gallium monochloride (Fm3̄m)
functional: GGA-PBE
energy of formation: -0.71 eV per atom